compound & space group & case & method & remark & result \\
\hline
monoclinic ruthenium platinum nickel germanide (Ru2PtNiGe4) & Pm & +1% uniaxial strain along [100] & MACE-MPA-0 (machine-learned potential) & - & E_strain 0.516 meV/atom; stress along the uniaxial loading direction (positive for tension) 1.077 GPa \\
GeSi3O8 & P-4 & +0.8% biaxial strain in the (001) plane & rigid-ion Morse (force field) & doubtful & E_strain 0.891 meV/atom; ⟨σ_∥⟩ (tension positive) 0.956 GPa \\
hexagonal intermetallic Zn5Ga & P-6m2 & -1.5% uniaxial strain along [1-100] & WC & doubtful & E_strain 1.176 meV/atom \\
wurtzite GaN & - & +2.4% biaxial strain in the (11-20) plane & r2SCAN & - & E_strain 16.32 meV/atom; ⟨σ_∥⟩ (tension positive) 9.386 GPa \\
monoclinic hafnium niobium nitride (Hf5NbN6) & C2/m & +1.5% biaxial strain in the (001) plane & PET-OMat-S (machine-learned potential) & - & E_strain 6.746 meV/atom; ⟨σ_∥⟩ (tension positive) 6.224 GPa \\
Ni2AgSn & Fm-3m & +0.8% biaxial strain in the (111) plane & optB88-vdW & doubtful: it includes the strain energy of another functional's geometry & E_strain -1.396 meV/atom \\
hexagonal tantalum nitride (Ta5N6) & P63/mcm & -0.5% uniaxial strain along [11-20] & PET-OMAD-S (machine-learned potential) & - & E_strain 0.345 meV/atom; stress along the uniaxial loading direction (positive for tension) -2.027 GPa \\
Zr4Co7Ge6 & Im-3m & +1% uniaxial strain along [110], other dimensions held & PET-OMAD-S (machine-learned potential) & - & E_strain 1.355 meV/atom; stress along the uniaxial loading direction (positive for tension) 3.091 GPa \\
orthorhombic indium gallium nitride (InGa3N4) & Amm2 & -1% biaxial strain in the (010) plane & GFN1-xTB (tight binding) & - & E_strain 1.495 meV/atom; ⟨σ_∥⟩ (tension positive) -1.785 GPa \\
vacancy-ordered double perovskite K2PtBr6 & Fm-3m & -1.5% biaxial strain in the (001) plane & SevenNet-l3i5 (machine-learned potential) & - & E_strain 0.806 meV/atom; ⟨σ_∥⟩ (tension positive) -0.270 GPa \\
monoclinic Ge3Si13 & Cm & +1.6% biaxial strain in the (001) plane & Tersoff (force field) & - & E_strain 5.439 meV/atom; ⟨σ_∥⟩ (tension positive) 2.610 GPa \\
trigonal cadmium zinc sulfide (Cd3Zn5S8) & P3m1 & +3% uniaxial strain along [1-100], other dimensions held & Stillinger-Weber (force field) & - & E_strain 8.376 meV/atom; stress along the uniaxial loading direction (positive for tension) 4.111 GPa \\
MoSi2-type OsAl2 & - & +0.8% biaxial strain in the (001) plane & PBE & - & E_strain 2.045 meV/atom; ⟨σ_∥⟩ (tension positive) 2.906 GPa \\
monoclinic Zn3In2Si3N8 & Pm & -1% uniaxial strain along [100] & PET-OMAD-S (machine-learned potential) & - & E_strain 0.770 meV/atom; stress along the uniaxial loading direction (positive for tension) -2.125 GPa \\
cubic intermetallic PdCd3 & Pm-3m & -3% uniaxial strain along [001] & PET-OMAD-S (machine-learned potential) & - & E_strain 1.121 meV/atom; stress along the uniaxial loading direction (positive for tension) -0.679 GPa \\
monoclinic GeSiO4 & C2 & -3.6% biaxial strain in the (001) plane & PBE & - & E_strain 9.436 meV/atom; ⟨σ_∥⟩ (tension positive) -2.724 GPa \\